crystal	space group	system	theory	ΔE vs. competing-phase mixture (BEEF-vdW) [meV per atom]
trigonal Li₂CaO₂	P3̄m1	compare: mixture	BEEF-vdW against the same mixture relaxed again	25
tetragonal Nb₅Pd₄P₄	I4/m	compare: mixture	BEEF-vdW against the same mixture relaxed again	23
NiPdP	P-62m	compare: mixture	BEEF-vdW against the same mixture	29
half-Heusler PrNiBi	-	compare: mixture	BEEF-vdW against the same mixture relaxed again	-10